1. La2Se3 (C2/m), on the lattice of Y2Se3: GGA-PBEsol computed smallest direct gap 1.032 eV; vs experimental value: unstrained La2Se3 (I-43d): band gap = 2.3 eV
2. InAl2PAs2 (Imm2), at 2 GPa: TASK computed smallest direct gap 2.819 eV